First-principles data

Formula & Space group & Case & Method & Remark & Result \\
\hline
dried a-SiO2 slab with a free OH coverage of 1.4 nm⁻² and strained Si exposed at the surface & - & O atom (bonded to O and Si of the surface) of adsorbed atomic O, coverage 0.69 per nm² & r2SCAN+rVV10 & one small patch, and a learned potential made the glass; the surface is metastable, as it has a lower form; a bond of the surface opens & bond length from adsorbate O to surface O 1.49 Å; bond length between adsorbate O and surface Si 1.67 Å; z − z(top heavy atom of the adsorbate-free surface) -0.1 Å \\
α-aluminum oxide & R-3c, no. 167 & O–Cl defect pair (O_i–Cl_O), charge +1, C1 symmetry & HSE06 at r2SCAN's lattice & the structure may be metastable in r2SCAN & O–O bond length at the defect 1.386 Å \\